DFT results

Calculations on a Si-for-Al substitution (SiAl) in monoclinic AlRb₆Sb₃ (#11) (1/4 substitution) with DFT (r2SCAN) (remark: doubtful: the moment doesn't fit the electron count, so bands are partly filled on this k-mesh) yield a net μ_spin per cell of 0.750 μB and a maximum spin magnetic moment on a single atom of 0.194 μB.
Calculations on Zn substituting for Cu in YCuO3 (Pbcm) (1 in 8) with r²SCAN+rVV10 yield a net μ_spin per cell of 1 μB and a maximum spin magnetic moment on a single atom of 0.201 μB.
Calculations on a Cl-for-Se substitution (ClSe) (site 6 of 6) in trigonal AlGa₃SSe₃ (#156) (1/18 substitution) with r²SCAN+rVV10 (remark: doubtful) yield a net μ_spin per cell of 0.125 μB and a maximum spin magnetic moment on a single atom of 0.011 μB.
Calculations on Pd substituting for Zn in ilmenite-type ZnGeO3 (R-3) (1 in 8) with mTASK yield a net μ_spin per cell of 2 μB and a maximum spin magnetic moment on a single atom of 1.408 μB.
With AM05, we obtain for a neutral Ti-site vacancy (VTi) in monoclinic Br₄HgTi₂ (#12) (28-atom supercell) (remark: doubtful: a missing or small moment may come from starting with too little spin, or none) a net μ_spin per cell of 0.001 μB and a maximum spin magnetic moment on a single atom of 0.001 μB.
With DFT (PBEsol), we obtain for a neutral native Sb interstitial (Sbᵢ) in triclinic As₂In₇Sb₅ (#1) (42-atom supercell) (remark: doubtful) a net μ_spin per cell of 0.500 μB and a maximum spin magnetic moment on a single atom of 0.094 μB.
With LAK, we obtain for a neutral F-site vacancy (VF) in kononovite (FMgNaO₄S) (32-atom supercell) a net μ_spin per cell of 1 μB and a maximum spin magnetic moment on a single atom of 0.061 μB.
With r²SCAN+D3(BJ), we obtain for a N-for-O substitution (NO) in orthorhombic Br₂OSr₂ (#72) (1/6 substitution) a net μ_spin per cell of 1 μB and a maximum spin magnetic moment on a single atom of 0.796 μB.
With DFT (LDA), we obtain for a neutral Cl-site vacancy (VCl) (site 3 of 3) in monoclinic Cl₃CrRb (#15) (40-atom supercell) (remark: not the ground state) a net μ_spin per cell of 33 μB and a maximum spin magnetic moment on a single atom of 4.202 μB.
With DFT (PBEsol), we obtain for K substituting for La in MgLa2GeO6 (R-3) (1 in 6) a net μ_spin per cell of 1.996 μB and a maximum spin magnetic moment on a single atom of 0.273 μB.
Calculations on a Pb-for-Al substitution (PbAl) in cubic AlSb (1/27 substitution) with AM05 (remark: doubtful) yield a net μ_spin per cell of 0.249 μB and a maximum spin magnetic moment on a single atom of 0.023 μB.
Calculations on a Ca-for-Sc substitution (CaSc) in monoclinic Ge₂InO₇Sc (#5) (1/4 substitution) with DFT (PBEsol) yield a net μ_spin per cell of 1 μB and a maximum spin magnetic moment on a single atom of 0.147 μB.
With sX-LDA, we obtain for a neutral Ag vacancy in Ca4AuAgN2 (Pm) (32-atom cell) (remark: doubtful) a net μ_spin per cell of 0.500 μB and a maximum spin magnetic moment on a single atom of 0.016 μB.
Calculations on an Al-for-Co substitution (AlCo) (site 1 of 2) in orthorhombic B₂Co₃O₆ (#58) (1/12 substitution) with DFT (r2SCAN) (remark: not the ground state) yield a net μ_spin per cell of 32 μB and a maximum spin magnetic moment on a single atom of 2.624 μB.
With DFT (LDA), we obtain for a Ge-for-Ga substitution (GeGa) (site 5 of 7) in trigonal AlGa₇Se₄Te₄ (#156) (1/21 substitution) (remark: doubtful) a net μ_spin per cell of 0.401 μB and a maximum spin magnetic moment on a single atom of 0.069 μB.
Calculations on a Rh-for-Cu substitution (RhCu) in tetragonal Cu₂O₂Sr (#141) (1/12 substitution) with DFT (LDA) (remark: doubtful: the moment doesn't fit the electron count, so bands are partly filled on this k-mesh) yield a net μ_spin per cell of 1.324 μB and a maximum spin magnetic moment on a single atom of 0.734 μB.